Pb3S2Se (#8), neutral vacant Se site (site 2 of 2), 36-atom supercell; HSE06; computed maximum bandgap in the neighbourhood of the Fermi energy 0.642 eV; computed gap between the highest occupied and lowest unoccupied levels 0.226 eV
LaCu4In (#216), Y at the La position, doped with 12.5% yttrium; sX-LDA; computed gap between the highest occupied and lowest unoccupied levels 0.000 eV
Zr4CN3 (#164), (10-10)-oriented surface, d_slab = 13.8 Å; r2SCAN+D3(BJ)-ATM; computed bandgap energy 0.00 eV
ZrTi2PdO (#140), neutral Zr-on-Pd antisite defect, 30-atom supercell; vdW-DF-cx; density of states within about 0.4 eV of the Fermi energy 0.862 states/eV per atom